| Formula | System | Method | Remark | Result |
|---|---|---|---|---|
| Cu_4 on Cl-terminated Si(100)-(2×1), one Cl per dimer atom | lowest-energy isomer identified, without surface reaction | rev-vdW-DF2 | the same calculation in r2SCAN+rVV10 missed its lab check; an atom lies within the surface; rests on an intact structure that is metastable against reacting with the surface | binding energy per atom against isolated adatoms (positive if bound) 0.63 eV; energy to detach one atom as an isolated adatom 0.88 eV; energy per atom relative to the bulk metal 1.21 eV; binding energy per atom against free atoms (positive if bound) 2.39 eV; energy to split into adsorbed clusters of 2 and 2 atoms 0.94 eV |
| 4-atom Cu cluster on TiN(111) terminated by a complete O layer at the positions of the next N layer | lowest-energy isomer identified, without surface reaction | r²SCAN+rVV10 | this method missed its lab check; an idealized termination | binding energy per atom against isolated adatoms (positive if bound) 0.63 eV; energy to detach one atom as an isolated adatom 1.03 eV; energy per atom relative to the bulk metal 1.51 eV; binding energy per atom against free atoms (positive if bound) 2.63 eV; energy to split into adsorbed clusters of 2 and 2 atoms 2.46 eV |
| Ir_2 cluster adsorbed on the α-cristobalite SiO₂(101) surface at a coverage of 4.9 single silanols/nm² | lowest-energy isomer identified, without surface reaction | r²SCAN+rVV10 | this method missed its lab check; may include a change of the surface itself; rests on an intact structure that is metastable against reacting with the surface | binding energy per atom against isolated adatoms (positive if bound) 1.54 eV; energy to detach one atom as an isolated adatom 3.07 eV |
| a 5-atom Pt cluster on graphene | lowest form found, unreacted with the surface | r²SCAN+rVV10 | this method missed its lab check | binding energy per atom against isolated adatoms (positive if bound) 1.78 eV; energy to detach one atom as an isolated adatom 2.54 eV; energy per atom relative to the bulk metal 2.59 eV; binding energy per atom against free atoms (positive if bound) 3.52 eV; energy to split into adsorbed clusters of 3 and 2 atoms 3.28 eV |
| a 6-atom Ru cluster on bare θ-TaN(0001), ending in Ta | lowest form found, unreacted with the surface | r²SCAN+rVV10 | this method missed its lab check; the program warned about an electronic state; the slab's magnetism may be an artefact | binding energy per atom against isolated adatoms (positive if bound) -0.22 eV; energy per atom relative to the bulk metal -0.10 eV; binding energy per atom against free atoms (positive if bound) 6.77 eV; energy to split into adsorbed clusters of 3 and 3 atoms 0.08 eV |
| Sn_5 cluster supported on a MoS₂ monolayer | lowest-energy isomer identified, without surface reaction | PBEsol | the same calculation in r2SCAN+rVV10 missed its lab check | binding energy per atom against isolated adatoms (positive if bound) 1.62 eV; energy to detach one atom as an isolated adatom 2.24 eV; energy to split into adsorbed clusters of 3 and 2 atoms 2.43 eV |
| In_6 cluster on α-Al₂O₃(0001) hydroxylated with 15.3 bridging OH per nm² | lowest-energy isomer identified, without surface reaction | r²SCAN+rVV10 | this method missed its lab check | binding energy per atom against isolated adatoms (positive if bound) 0.86 eV; energy to detach one atom as an isolated adatom 1.35 eV; binding energy per atom against free atoms (positive if bound) 1.85 eV; energy to split into adsorbed clusters of 4 and 2 atoms 1.63 eV; energy to split into adsorbed clusters of 3 and 3 atoms 2.17 eV |